Simulation summary

## TaNb5N6 [Cm, monoclinic], Bi_Nb (site 1 of 5), on 1 of 15 sublattice sites
r2SCAN results
substitution energy E_sub: 6.79 eV

## AlCo [P-6m2, hexagonal], Pt_Co, on 1 of 18 sublattice sites
PET-OMat-S (machine-learned potential) results
substitution energy E_sub: -1.02 eV

## sulvanite Cu3VS4 [P-43m, cubic], Sn_V, on 1 of 4 sublattice sites
r²SCAN+D3(BJ)-ATM results
substitution energy E_sub: 4.77 eV

## YSc2N3 [C2/m, monoclinic], S_N (site 1 of 2), on 1 of 15 sublattice sites
RPBE results
remark: doubtful: it includes the strain energy of another functional's geometry
substitution energy E_sub: 0.26 eV

## TiVC2 [P4/mmm, tetragonal], Sc_Ti, on 1 of 8 sublattice sites
PBEsol results
substitution energy E_sub: 1.20 eV

## ordered Ge1.5Si1.5N4 [P31c, trigonal], Al_Si, on 1 of 6 sublattice sites
PBE+D3(BJ) results
remark: doubtful: it includes the strain energy of another functional's geometry
substitution energy E_sub: 1.46 eV

## Ta6CN2 [P-31m, trigonal], F_N, on 1 of 6 sublattice sites
PBEsol results
remark: doubtful: it includes the strain energy of another functional's geometry
substitution energy E_sub: 3.01 eV

## ordered Hg0.5Zn0.5S [Cm, monoclinic], Br_S (site 3 of 6), on 1 of 18 sublattice sites
TPSS results
remark: doubtful: it includes the strain energy of another functional's geometry
substitution energy E_sub: 0.52 eV